ordered Mg0.625Zn0.375O [P4/mmm] by DFT (r2SCAN) -> B0 176 GPa
MgNi3B2 [P6222] by DFT (r2SCAN) -> B0 208 GPa
MoRe7Al4 [Cm] by DFT (r2SCAN) -> B0 264 GPa
PbSnP4N8 [Pc] by r2SCAN+rVV10 -> B0 105 GPa
rocksalt sodium fluoride by r2SCAN+rVV10 -> B0 57 GPa; vs expt.: bulk modulus 48 GPa
tin disulfide [Imma] by r2SCAN+rVV10 -> B0 57 GPa; vs expt.: SnS2 (P-3m1): bulk modulus 27.9 GPa
Ce2Co3Ga [P63/mmc] by DFT (r2SCAN) -> B0 87 GPa
MnAlB4 [Pbam] by DFT (r2SCAN) -> B0 190 GPa
rock-salt ThN [Fm-3m] by DFT (r2SCAN) -> B0 186 GPa; vs expt.: bulk modulus 175 GPa (298 K)
Mg5Pt6In [P4/mmm] by DFT (PBEsol) -> B0 142 GPa
V2MoO7 [P213] by r2SCAN+U -> B0 55 GPa
Sm3Ru2Ge4 [C2/m] by DFT (r2SCAN) -> B0 104 GPa
ordered Ge0.7Si0.3O2 [Cmmm] by DFT (r2SCAN) -> B0 269 GPa
RbKCuVSe4 [F222] by r2SCAN+rVV10 -> B0 23 GPa
Ir2SnTe [P-6m2] by DFT (r2SCAN) -> B0 166 GPa
GdZr6NbO16 [P1] by DFT (r2SCAN) -> B0 187 GPa
ZnInGaSnN4 [I-4] by DFT (r2SCAN) -> B0 159 GPa
Al12Ge [R-3] by DFT (r2SCAN) -> B0 89 GPa
Ta6FeIr [Pm-3] by DFT (r2SCAN) -> B0 227 GPa
Cu2HgSiSe3S [Cm] by DFT (r2SCAN) -> B0 69 GPa
NaTi2Ta2N5 [C2/m] by DFT (PBEsol) -> B0 248 GPa
Ba8Sb5I [I-4] by r2SCAN+rVV10 -> B0 29 GPa
Rb2TlSbO3 [P213] by DFT (r2SCAN) -> B0 23 GPa
RaLaY4O8 [Pmn21] by DFT (r2SCAN) -> B0 126 GPa
Gd3Sb5O12 [I-43m] by DFT (r2SCAN) -> B0 68 GPa
Sr3Ge2As4 [P-1] by DFT (PBEsol) -> B0 45 GPa
NaAlSiTeSe2S [P1] by r2SCAN+rVV10 -> B0 18 GPa
AlGe [P-1] by DFT (r2SCAN) -> B0 63 GPa
phospham [P212121] by DFT (r2SCAN) -> B0 67 GPa
K2Zr6O6N3 [P-31m] by DFT (r2SCAN) -> B0 117 GPa
KAcS2 [R-3m] by DFT (r2SCAN) -> B0 36 GPa
MnPt4Al3 [I4/mmm] by DFT (r2SCAN) -> B0 197 GPa